Computed values

crystal & symmetry & case & functional & result \\
\hline
Cu3 In1 & No. 194 & - & r2SCAN meta-GGA & bulk modulus 124 GPa \\
trirutile-type nickel antimonate & - & (110)-oriented surface & HSE06, as a correction to r2SCAN+U+rVV10 & ionisation energy by HSE06 9.12 eV; electron affinity by HSE06 at the most stable face 6.23 eV \\